{"compound": "monoclinic HfO2", "space_group": "P2_1/c", "system": "Al-Ba pair (Al(Hf)–Ba(Hf)), energetically preferred configuration in each charge state", "method": "HSE", "remark": "not checked against measurements", "formation energy relative to the unstrained crystal at -1.5% hydrostatic volume strain, charge -3, Fermi energy at the valence band edge [meV]": 322, "formation energy relative to the unstrained crystal at +1.5% hydrostatic volume strain, charge -3, Fermi energy at the valence band edge [meV]": -282, "strain-induced shift in formation energy under -2% in-plane biaxial strain on (001), q = -3, EF = E_VBM [meV]": 645, "strain-induced shift in formation energy under +2% in-plane biaxial strain on (001), q = -3, EF = E_VBM [meV]": -587, "strain-induced shift in formation energy for charge state q = -3 with EF at the valence band maximum, uniaxial stress along [100], ε = -1% [meV]": 212, "strain-induced shift in formation energy for charge state q = -3 with EF at the valence band maximum, uniaxial stress along [100], ε = +1% [meV]": -218}
{"compound": "a-SiO2 (4.1 OH/nm²)", "system": "reaction O-H* + SiMe2Cl2 → O-SiMe2Cl* + HCl (first ligand exchange), 1.45 nm² surface cell", "method": "r2SCAN+rVV10", "remark": "one patch of a glass that a learned potential made", "length of the new silicon–oxygen bond in the reaction product [Å]": 1.67, "length of the new hydrogen–oxygen bond in the reaction product [Å]": 0.97}